Simulation summary

## Mn₂FeCoN₄ (I4̄, No. 82), Mg_Mn defect (site 1 of 2), site fraction 1/8
r²SCAN results
length of lattice vector a: 4.246 Å
length of lattice vector c: 8.448 Å
average distance from the dopant site to its 4 nearest neighbors: 2.004 Å
relative variation of the volume per atom: 1.555 %